With HSE06 hybrid DFT, we obtain for InGa5P3As3 (P3m1) (remark: doubtful: it includes the strain energy of another functional's geometry) a formation energy of -0.42 eV per atom.
Calculations on AgCu4Al3 (P3m1) with r2SCAN meta-GGA yield a volume of 13.8 Å³ per atom.
Calculations on K2Ca2BiAs (P4mm) (ε_biax = +1.5% in the (001) plane) with DD-r2SCANH yield a calculated band gap of 2.20 eV.
Calculations on Li2Ca2BrCl5 (P1) with HSE06 hybrid DFT yield a transverse speed of sound in a polycrystal of 2.219 km/s and an elastic Debye temperature of 253.0 K.
With r2SCAN meta-GGA, we obtain for KBeAs (P-6m2) a density of 3.001 g/cm³, a mean distance to the nearest neighbour of 2.639 Å, a lattice constant a of 3.875 Å, a lattice constant c of 5.235 Å and a mean distance from the As site to its 3 nearest neighbours of 2.237 Å.
Calculations on Si2N2O (Cmc21) (ε_biax = +4.5% in the (001) plane) with PET-OMAD-S (machine-learned potential) yield a mean lattice thermal conductivity at 300 K of 98.80 W/(m K) and a mean lattice thermal conductivity at 300 K with a single isotope of each element of 100.7 W/(m K).
With evGW0@r2SCAN, we obtain for PtS2 (R-3m) (-3.6% biaxial strain in the (0001) plane, other dimensions held) a calculated band gap of 1.06 eV. Experimentally, unstrained PtS2 (P-3m1) has a band gap of 0.95 eV (layer-type structure).
With DFT (PBEsol), we obtain for ZrRu2Sb (P4/mmm) a density of states within about 0.2 eV of the Fermi level of 0.388 states/eV per atom, a mean Fermi velocity of 4.291 10⁵ m/s, a shear modulus (Hill average) of 78.17 GPa, a Young's modulus (Hill average) of 208.2 GPa, an elastic constant C11 of 288.6 GPa and an elastic constant C12 of 163.5 GPa.